With PBE+D3(BJ), we obtain for a free-standing 2D crystal of monoclinic ordered W0.5Mo0.5O2 (Cm) (2 layers) a calculated minimum direct band gap of 1.538 eV.
Calculations on the (001) facet of monoclinic Ni3Bi4 (C2/m) (5.5 Å film) with DFT (PBE) yield an E_vac − EF of 3.88 eV.
Calculations on a free-standing 2D crystal of lead sulphide (PbS) with DFT (PBE) yield a calculated band gap of 1.67 eV.
Calculations on the (100) facet of tetragonal HfZrTi2O8 (I-4m2) (10.2 Å film) with hybrid DFT (HSE06) yield a calculated band gap of 4.54 eV.